First-principles data

| formula | space group | system | functional | remark | energy relative to the ferromagnetic start [meV per Mn atom] |
|---|---|---|---|---|---|
| tetragonal Cd₄MnPd₅ | P4/mmm, #123 | ferromagnetic (110) sheets with alternating magnetization | PBEsol | doubtful | -111.4 |
| orthorhombic Mn₃Al₂B₂ | Cmmm, #65 | ferromagnetic (001) sheets with alternating magnetization | r2SCAN | doubtful: the cells may be in different spin or electronic states, so their differences needn't come from the stated change | -44.95 |
| monoclinic Mg₂MnCl₆ | C2/m, #12 | spin polarisation off | rev-vdW-DF2 | - | 1919 |
| tetragonal Ba₂MnZn₂As₂O₂ | I4/mmm, #139 | ferromagnetic (001) sheets with alternating magnetization | WC | doubtful: it includes the strain energy of another functional's geometry | -5.36 |